{"compound": "BaMg2S3", "space_group": "P-3m1", "method": "r2SCAN", "mass per unit volume [g/cm^3]": 3.548, "average nearest-neighbor distance [angstrom]": 2.740, "lattice parameter along the a axis [angstrom]": 3.936, "c lattice constant [angstrom]": 9.839, "mean distance d_avg of the 6 nearest atoms from the Mg site [angstrom]": 2.682}
{"compound": "Mg4PtAu3Sb4", "space_group": "P-43m", "method": "r2SCAN", "mass per unit volume [g/cm^3]": 8.608, "average nearest-neighbor distance [angstrom]": 2.746, "lattice parameter along the a axis [angstrom]": 6.418, "average bond length from Pt to its 8 closest atoms [angstrom]": 2.730, "average bond length from Au to its 8 closest atoms [angstrom]": 2.795}
{"compound": "YAg5As", "space_group": "P4/mmm", "method": "r2SCAN", "mass per unit volume [g/cm^3]": 8.136, "average nearest-neighbor distance [angstrom]": 2.814, "lattice parameter along the a axis [angstrom]": 4.403, "c lattice constant [angstrom]": 7.404, "avg. 1NN shell distance (Ag site) [angstrom]": 2.929}
{"compound": "Zr4Cd", "space_group": "I4/mmm", "method": "r2SCAN", "mass per unit volume [g/cm^3]": 6.999, "average nearest-neighbor distance [angstrom]": 3.165, "lattice parameter along the a axis [angstrom]": 3.172, "c lattice constant [angstrom]": 22.51, "mean distance d_avg of the 12 nearest atoms from the Cd site [angstrom]": 3.164}